Calculated properties

Compound & Symmetry & System & Theory & Remark & Specific surface energy [J m-2] \\
\hline
tetragonal Ga$_2$Zn$_2$Sc(100) slab & #139 & 5.9 Å film & DFT (PBEsol) & - & 1.42 \\
Pb2SnSTe2 & P-3m1 & (11-20) surface, 6.6 Å film & DFT-LDA & doubtful: it includes the strain energy of another functional's geometry & 0.60 \\
monoclinic TiHf$_2$Mg$_3$N$_6$(100) slab & #12 & 19.8 Å film & HSE06 hybrid DFT & - & 1.15 \\
cubic CrMo$_2$W(110) slab & #216 & 4.3 Å film & DFT (PBEsol) & doubtful & 3.13 \\
rhombohedral CuCs$_5$Sb$_2$(11$\bar{2}$0) slab & #166 & 9.5 Å film & PET-MAD-S 1.6 (machine-learned potential) & - & 0.29 \\
tetragonal CuK$_2$O$_2$(110) slab & #139 & 10.9 Å film & DFT (PBEsol) & - & 0.21 \\
trigonal Ir$_2$HfSc$_2$(11$\bar{2}$0) slab & #164 & 4.5 Å film & optB88-vdW & doubtful: it includes the strain energy of another functional's geometry & 1.73 \\
trigonal Al$_6$Cu$_3$Rh(11$\bar{2}$0) slab & #156 & 4.1 Å film & r²SCAN+D3(BJ) & doubtful: it includes the strain energy of another functional's geometry & 1.70 \\
hexagonal In$_3$CuCa$_3$Si$_2$(10$\bar{1}$0) slab & #189 & 6.2 Å film & DFT (PBEsol) & - & 1.05 \\
WCrB2 & I41md & (100) surface, 6.0 Å film & HSE06 hybrid DFT & doubtful: it includes the strain energy of another functional's geometry & 4.12 \\
wurtzite LiBr(10$\bar{1}$0) slab & - & 14.3 Å film & PET-OMAD-S (machine-learned potential) & - & 0.18 \\
tetragonal Ru$_2$CsAs$_2$(101) slab & #139 & 7.7 Å film & HSE06 hybrid DFT & doubtful: it includes the strain energy of another functional's geometry & 1.02 \\